Calculated properties

r2SCAN+rVV10 run on a-(Ta2O5)0.562(TeO2)0.438 (remark: a learned potential made the glass) finished: density = 6.893 g/cm³, Young's modulus = 71.7 GPa, mean coordination of the cations = 5.21, mean bond length = 1.954 Å, formation energy = -2.54 eV/atom